DFT results

Formula; Symmetry; Functional; Enthalpy of formation [eV/atom]
SiSSe; Ima2; r2SCAN+D3(BJ); -0.65